Computed values

formula & space group & case & theory & remark & result \\
\hline
corundum (alumina) & - & iridium interstitial defect, in its lowest form at each charge & DD-r2SCAN & the supercell may bias an open shell's anisotropy; not checked against measurements & strain derivative of the defect formation energy, dE_f/dε, for biaxial tension in the (001) plane, q = +2, EF at the VBM -231 meV/%; rate of change of the formation energy with uniaxial-stress tensile strain along [100], q = +2, Fermi energy at the valence band edge, lowest value over orientations -111 meV/%; max. dE_f/dε over orientations (uniaxial stress ∥ [100], tensile ε > 0, q = +2, EF = E_VBM) -62 meV/% \\
monoclinic hafnium oxide & P2_1/c, monoclinic & complex of substitutional calcium on the hafnium site and an oxygen vacancy defect, in its lowest form at each charge & hybrid DFT (HSE06) & the supercell may bias an open shell's anisotropy; not checked against measurements & strain derivative of the defect formation energy, dE_f/dε, for biaxial tension in the (001) plane, q = -1, EF at the VBM -102 meV/%; dE^f/dε under [100] uniaxial tension, charge state -1, EF = EV -77 meV/% \\
rutile tin dioxide & P4_2/mnm, tetragonal & complex of substitutional aluminum on the tin site and substitutional antimony on the tin site, in its lowest form at each charge & DD-r2SCAN & the supercell may bias an open shell's anisotropy; not checked against measurements & strain derivative of the defect formation energy, dE_f/dε, for biaxial tension in the (001) plane, q = +1, EF at the VBM 136 meV/%; rate of change of the formation energy with uniaxial-stress tensile strain along [100], q = +1, Fermi energy at the valence band edge, lowest value over orientations 25 meV/%; max. dE_f/dε over orientations (uniaxial stress ∥ [100], tensile ε > 0, q = +1, EF = E_VBM) 29 meV/% \\
monoclinic zirconia & P2_1/c, monoclinic & complex of substitutional carbon on the oxygen site and substitutional yttrium on the zirconium site, in its lowest form at each charge & hybrid DFT (HSE06) & the supercell may bias an open shell's anisotropy; not checked against measurements & strain derivative of the defect formation energy, dE_f/dε, for biaxial tension in the (001) plane, q = +2, EF at the VBM -139 meV/%; dE^f/dε under [100] uniaxial tension, charge state +2, EF = EV -16 meV/% \\
HfZrO4 & Pc & La on Zr's site next to W on Hf's site, an ordered alloy, in its lowest form at each charge & DFT (r2SCAN) & the supercell may bias an open shell's anisotropy; not checked against measurements & strain derivative of the defect formation energy, dE_f/dε, for biaxial tension in the (001) plane, q = -1, EF at the VBM -192 meV/%; dE^f/dε under [100] uniaxial tension, charge state -1, EF = EV -27 meV/% \\
cubic yttrium oxide & Ia-3, cubic & complex of substitutional fluorine on the oxygen site and substitutional hafnium on the yttrium site, in its lowest form at each charge & hybrid DFT (HSE06) & the supercell may bias an open shell's anisotropy; not checked against measurements & lowest (most negative or least positive) strain derivative of the formation energy among defect orientations, (001) biaxial tension, charge state -1, Fermi level at the valence band maximum -56 meV/%; biaxial strain coefficient of the defect formation energy ((001) plane, tensile positive), highest value over all orientations, charge state -1, Fermi energy at the valence-band edge -17 meV/%; rate of change of the formation energy with uniaxial-stress tensile strain along [110], q = -1, Fermi energy at the valence band edge, lowest value over orientations -47 meV/%; max. dE_f/dε over orientations (uniaxial stress ∥ [110], tensile ε > 0, q = -1, EF = E_VBM) 29 meV/% \\
magnesium oxide (MgO) & - & complex of substitutional aluminum on the magnesium site and a magnesium vacancy defect, in its lowest form at each charge & DD-r2SCAN & the supercell may bias an open shell's anisotropy; not checked against measurements & lower bound over defect orientations of the formation energy change per unit tensile biaxial strain in the (001) plane, defect charge 0 28 meV/%; largest (most positive or least negative) strain derivative of the formation energy among defect orientations, (001) biaxial tension, q = 0 42 meV/%; lowest slope of formation energy vs. tensile strain among defect orientations, uniaxial stress along [110], charge 0 -1 meV/%; rate of change of the formation energy with uniaxial-stress tensile strain along [110], q = 0, highest value over orientations 27 meV/% \\
rutile GeO2 & P42/mnm & Tc on Ge's site, in its lowest form at each charge & DD-r2SCAN & the supercell may bias an open shell's anisotropy; not checked against measurements & strain derivative of the defect formation energy, dE_f/dε, for biaxial tension in the (001) plane, q = +2, EF at the VBM -75 meV/%; dE^f/dε under [100] uniaxial tension, charge state +2, EF = EV -20 meV/% \\
beta-gallium oxide & C2/m, monoclinic & complex of substitutional zinc on the gallium site and substitutional zinc on the gallium site, in its lowest form at each charge & hybrid DFT (HSE06) & the supercell may bias an open shell's anisotropy; not checked against measurements & strain derivative of the defect formation energy, dE_f/dε, for biaxial tension in the (001) plane, q = -1, EF at the VBM -116 meV/%; dE^f/dε under [100] uniaxial tension, charge state -1, EF = EV -54 meV/% \\
β-silicon nitride & - & complex of substitutional hafnium on the silicon site and a silicon antisite on the nitrogen site, in its lowest form at each charge & hybrid DFT (HSE06) & the supercell may bias an open shell's anisotropy; not checked against measurements & slope of the defect formation energy versus biaxial strain in the (001) plane (tensile positive) for charge state 0 -371 meV/%; lowest slope of formation energy vs. tensile strain among defect orientations, uniaxial stress along [100], charge 0 -175 meV/%; rate of change of the formation energy with uniaxial-stress tensile strain along [100], q = 0, highest value over orientations 7 meV/% \\
C-type scandium oxide & - & complex of substitutional aluminum on the scandium site and substitutional zirconium on the scandium site, in its lowest form at each charge & hybrid DFT (HSE06) & the supercell may bias an open shell's anisotropy; not checked against measurements & lower bound over defect orientations of the formation energy change per unit tensile biaxial strain in the (001) plane, defect charge 0 60 meV/%; largest (most positive or least negative) strain derivative of the formation energy among defect orientations, (001) biaxial tension, q = 0 73 meV/%; lowest slope of formation energy vs. tensile strain among defect orientations, uniaxial stress along [110], charge 0 14 meV/%; rate of change of the formation energy with uniaxial-stress tensile strain along [110], q = 0, highest value over orientations 38 meV/% \\